Simulation summary

crystal  system  method  remark  highest occupied level relative to that of the polar Pca2_1 film, aligned at the anions [eV]  lowest unoccupied level relative to that of the polar Pca21 film, aligned at the anions [eV]
ZrO<sub>2</sub> in the tetragonal P42/nmc structure with Sr replacing 6.25% of the cations, charge-balanced by vacancies on 3.12% of the O sites  Zr<sub>30</sub>Sr<sub>2</sub>O<sub>62</sub> SQS supercell, one configuration, matched to the polar phase's (001) plane at 0% biaxial strain, own lowest-energy orientation  HSE06 on r2SCAN+rVV10 geometries  not checked against measurements; the tetragonal cell is distorted, and is tetragonal only on average  -0.09  0.41